compound & theory & remark & result \\
\hline
a-Ga0.9Zr0.1O1.55/WS2 monolayer stack & r²SCAN with hybrid band edges & a learned potential made the glass; this method failed its lab check & conduction-band edge of Ga0.9Zr0.1O1.55 above that of WS2 -0.029 eV; valence-band edge of WS2 above that of Ga0.9Zr0.1O1.55 2.863 eV \\
monoclinic Nb2O5(100) on top of rhombohedral LaAlO3(0001) & r²SCAN+rVV10 with HSE06 band edges & - & valence-band edge of Nb2O5 above that of LaAlO3 0.76 eV; conduction-band edge of Nb2O5 above that of LaAlO3 -0.37 eV \\
marcasite-type NiSb2(101)/rhombohedral RbIO3(11-20) & r²SCAN+rVV10 & this method failed a lab check: work of separation & ideal work of separation (W_sep) 0.33 J m⁻² \\
interface of β-Al1.25In0.5Ga0.25O3 with β-AlxIn1−xGaO3 (x = 0.75), pseudomorphic on β-Al0.75In0.25GaO3(001) & a dielectric-dependent hybrid + spin-orbit coupling & - & conduction-band edge of β-Al0.75In0.25GaO3 above that of β-Al1.25In0.5Ga0.25O3 -0.033 eV; calculated band gap Eg of β-Al1.25In0.5Ga0.25O3 5.600 eV; calculated band gap Eg of β-Al0.75In0.25GaO3 5.496 eV \\
crystalline Ti3ZrC4 on amorphous HfO2 & r2SCAN meta-GGA & a learned potential made the glass & workfunction of the detached gate metal 4.118 eV; work of separation with slabs frozen at the interface geometry 1.725 J m⁻² \\
Fm-3m SrTe(100) on F-43m ThNiSn(100) & r²SCAN+rVV10 with HSE06 band edges & - & valence-band edge of SrTe above that of ThNiSn -1.51 eV; conduction-band edge of SrTe above that of ThNiSn 0.45 eV \\
orthorhombic Bi2S3(100) on top of cubic BeSe(100) & r²SCAN+rVV10 with HSE06 band edges & - & valence-band edge of Bi2S3 above that of BeSe -1.09 eV \\
cubic SrF2(110)/fcc Pt(110) & r²SCAN+rVV10 & this method missed its lab check & film's through-thickness static dielectric constant κ 6.41 \\
interface of Si1−xGex (x = 0.71875) with Si1−xGex (x = 0.875), pseudomorphic on Si(001) & HSE06 + spin-orbit coupling & - & conduction-band edge of Si0.125Ge0.875 above that of Si0.28125Ge0.71875 0.070 eV; valence-band edge of Si0.28125Ge0.71875 above that of Si0.125Ge0.875 -0.166 eV; calculated band gap Eg of Si0.28125Ge0.71875 0.630 eV; calculated band gap Eg of Si0.125Ge0.875 0.534 eV \\
ScSi on top of Si(110) & r²SCAN with HSE06 band edges & this method failed its lab check & electron barrier height 0.43 eV; hole barrier height 0.69 eV \\
a-Al0.6Ta0.4O1.9/4H-SiC stack & dielectric-dependent PBE0 & a learned potential made the glass & calculated Eg,ins 6.488 eV \\
PtGe on top of 4H-SiC(000-1) & r²SCAN with HSE06 band edges & this method failed its lab check & electron barrier height 1.02 eV; hole barrier height 2.12 eV \\
Au(001) on Zr-ended CaZrO3(010) (orthorhombic perovskite structure) & r²SCAN+rVV10 & this method failed a lab check: a work of adhesion's change between two substrates & separation work 1.01 J m⁻²; work of adhesion Wad (at most 2γ_metal) 1.01 J m⁻²; contact angle θ 106 deg \\
interface of MgSe1−xTex (x = 0.125) with HgxCd1−xS (x = 0.1875), pseudomorphic on InP(001) & HSE06 + spin-orbit coupling & - & conduction-band edge of Hg0.1875Cd0.8125S above that of MgSe0.875Te0.125 -1.436 eV; valence-band edge of MgSe0.875Te0.125 above that of Hg0.1875Cd0.8125S 0.122 eV; calculated band gap Eg of MgSe0.875Te0.125 3.040 eV; calculated band gap Eg of Hg0.1875Cd0.8125S 1.727 eV \\
NbCr2 on AlN(000-1) & r²SCAN with HSE06 band edges & this method failed its lab check & electron barrier height 2.04 eV; hole barrier height 3.57 eV \\
TiN(001)/ScPO4(100) (zircon type) interface & r²SCAN+rVV10 & - & metal–substrate distance 2.11 angstrom \\